Calculated properties

PdHf2O5 (space group P-1)
functional: r2SCAN
remark: the magnetic order is undecided
net moment: 0.01 μB per atom

TeO2 (space group P21/m, no. 11)
functional: r²SCAN+D4
net moment: 0.00 μB per atom

Ti4VTe4 (space group I4/m, no. 87)
functional: r²SCAN+rVV10
net moment: 0.00 μB per atom

S (space group I4mm, no. 107)
functional: rev-vdW-DF2
net moment: 0.00 μB per atom

VMo2MnB8 (space group R3m, no. 160)
functional: PBEsol
net moment: 0.14 μB per atom

Be4SiO3N2 (space group I-4m2)
functional: r2SCAN
net moment: 0.00 μB per atom

Al5N4 (space group Cmc21, no. 36)
functional: r2SCAN
net moment: 0.00 μB per atom

LaMnAlO4 (space group I4mm, no. 107)
functional: r²SCAN+U
net moment: 0.00 μB per atom

Ba4CuO4 (space group Cm, no. 8)
functional: r2SCAN
net moment: 0.00 μB per atom

MgZrSe3 (space group Imma, no. 74)
functional: r2SCAN
net moment: 0.00 μB per atom

FeNi2Ge2 (space group Cm, no. 8)
functional: r2SCAN
remark: the magnetic order is undecided
net moment: 0.43 μB per atom

Ta2MoN (space group Amm2, no. 38)
functional: r2SCAN
net moment: 0.00 μB per atom

MoCuGeP3 (space group P3m1)
functional: r²SCAN+rVV10
net moment: 0.00 μB per atom

LaAsSe (space group Pnma, no. 62)
functional: r²SCAN+rVV10
net moment: 0.00 μB per atom

Er2LuC2 (space group C2/m, no. 12)
functional: r2SCAN
remark: 4f moments left out; the magnetic order is undecided
net moment: 0.20 μB per atom

LaMgNiN3 (space group P4/nmm, no. 129)
functional: r2SCAN
remark: the magnetic order is undecided
net moment: 0.19 μB per atom